Crystal & System & Functional & Remark & log10(k_−1/s⁻¹) for the reverse step at 250 °C \\
\hline
clean W(110) & reaction C3H4F3S* → C3H4F3* + S* at a full inhibitor layer of CF3C2H4SH (bound by CF3C2H4SH → C3H4SF3* + ½ H2; 6.1 per nm²), A = 1.48 nm² per cell & transition-state theory on r²SCAN+rVV10 & this method missed its lab check on layers' densities and losses; the products may lie far above their lowest places; the top and products are at different molecules of the layer; with estimated vibrations & 3.8 \\